First-principles data

According to PBE, C3 Ge1 Si3 Sn1 (Cm, #8) has an average volume per atom of 14 Å³/atom.